Computed values

| compound | symmetry | case | theory | remark | result |
|---|---|---|---|---|---|
| Cd3ZnTe4 | No. 160 | - | revTPSS | doubtful: it includes the strain energy of another functional's geometry | energy of formation -0.35 eV per atom |
| NdGeBi | Cmcm | - | SevenNet-l3i5 (machine-learned potential) | - | bulk modulus 55 GPa |
| CaTi2O4-type Al2MgO4 | - | uniaxial strain ∥ [001]: +1% | r²SCAN | - | calculated band gap 6.07 eV |
| BaMg3La2 | P4/mmm | -3% uniaxial strain along [110] | PET-OMAD-S (machine-learned potential) | - | energy relative to the unstrained cell 1.073 meV/atom; uniaxial stress, positive in tension -0.438 GPa |
| Ir2Nb3Ta3 | No. 25 | - | optB88-vdW | doubtful: it includes the strain energy of another functional's geometry | energy of formation -0.46 eV per atom |
| MgZn2Al3 | Cmmm | on the lattice of MgZn2Ga3 | r²SCAN | - | density of states within about 0.2 eV of the Fermi level 0.339 states/eV per atom |
| RhZrHf2 | No. 123 | - | SG4 | - | elastic constant C13 98.46 GPa; elastic constant C33 176.1 GPa; elastic constant C44 75.40 GPa; Poisson's ratio (Hill average) 0.317; longitudinal speed of sound in a polycrystal 4.187 km/s; transverse speed of sound in a polycrystal 2.170 km/s |
| Ag4Pt2GaSi | P-6m2 | - | PET-OMAD-S (machine-learned potential) | - | volume 16.8 Å³ per atom |